Computed values

MnSbS3 (space group C2/m) was studied in DFT-LDA, where its magnetic moment equals 0.0 μB/atom.

MgCaSrBaGe2O8 (space group P3m1) (cell parameters taken from BaSrCaMgSi2O8) was studied in GGA-PBE, where its mean distance to the nearest neighbour equals 1.915 Å and its mean distance from the Ge site to its 4 nearest neighbours equals 1.756 Å.